Simulation summary

melt-quenched amorphous 90.5Ga2O3–9.5MgO (mol%) by r2SCAN+rVV10 (remark: a learned potential made the glass) -> harmonic heat capacity (500 K) 0.598 J/(g K), harmonic heat capacity (600 K) 0.620 J/(g K)
melt-quenched amorphous Si0.56Al0.37Zr0.07O1.656N0.106 by r2SCAN+rVV10 (remark: a learned potential made the glass) -> harmonic heat capacity (500 K) 0.923 J/(g K), harmonic heat capacity (600 K) 0.979 J/(g K)